First-principles data

Task: estimate the r2SCAN ΔSCF on r2SCAN+rVV10 geometries result for an Al atom (bonded to O and 2 C, and to O of the surface) of intact adsorbed AlMe2(OiPr) on hydroxylated m-ZrO2(-111) slab with 4.5 bridge-bonded OH per nm² of surface (surface coverage 0.75 nm⁻²) (remark: not checked against measurements; a bond of the surface opens).
Answer: ΔEb(Al 2p3/2) relative to the Al site with bonds to O and 2 C in an isolated Me2Al(OiPr) molecule -1.59 eV, initial-state part of the Al 2p3/2 shift (relative to Al bonded to O and 2 C in gaseous AlMe2(OiPr)) -0.33 eV and Al 2p3/2 final-state (relaxation) shift relative to Al bonded to O and 2 C in gas-phase DMAI -1.26 eV